{"compound": "baddeleyite (ZrO2)", "system": "F–Cl defect pair (F_i–Cl_O), charge +1, spin 1/2, on the O site with 3 Zr at a mean 2.09 Å, about C1 symmetry, nucleus: Cl with 1 O at 2.21 Å, 4 Zr at 2.47 to 2.92 Å and 1 F at 2.49 Å, part of the defect, 2.21 Å from the atom with the most spin", "method": "DD-PBE0 on HSE06 geometries", "remark": "this charge is never the stable one; the isotropic part lacks core polarization", "isotropic ³⁵Cl hyperfine coupling a [MHz]": 85.8, "axial ³⁵Cl hyperfine coupling b (A∥ = a + 2b) [MHz]": 49.9}